First-principles data

BaMg in P4/mmm, (110) surface, 12.2 Å film | PBEsol | surface energy 0.47 J/m²
NiSc2As in Amm2, no. 38 | r²SCAN | density of states within about 0.2 eV of the Fermi level 0.517 states/eV per atom | mean Fermi velocity 3.081 10⁵ m/s
PtSiSb in Pbca, neutral Pt-on-Si antisite, 24-atom cell, from the pure elements | PBEsol | formation energy 2.09 eV
Cr7Mo6 in R-3m, no. 166 | r²SCAN | formation energy 0.26 eV per atom
ordered AlAs0.2Sb0.8 in I-4, no. 82 | DD-r²SCANH | calculated widest gap near the Fermi level 1.970 eV | calculated gap between filled and empty levels 1.970 eV
AlLa3O in Pm-3m, no. 221, neutral Al vacancy (VAl), supercell of 40 atoms | r²SCAN+SOC | density of states within about 0.4 eV of the Fermi level 0.703 states/eV per atom
In3P2As in C2, (100) surface, 12.6 Å film | PBEsol | ionization potential 5.05 eV
In3Rh2Sc3 in P-62m, no. 189, Ir atom occupying a Rh lattice site (IrRh), substituted fraction x = 1/6 | r²SCAN | substitution energy -0.03 eV
Mg2LaPd2 in I4/mmm, (100) surface, 8.2 Å film | optB88-vdW | work function 3.63 eV
RhCsSe2 in R3m, no. 160, neutral Cu in an interstitial position (Cu_i), supercell of 28 atoms | LDA (remark: doubtful: the moment doesn't fit the electron count, so bands are partly filled on this k-mesh) | net spin moment of the cell 0.546 μB | largest spin moment on one atom 0.056 μB
CoZn3F8 in C2/m, no. 12 | r²SCAN | volume 11.6 Å³ per atom
Ru3Ca2O8 in C2/m, no. 12, (110) slab, thickness t = 9.9 Å | HSE03 | largest spin moment on one atom 1.322 μB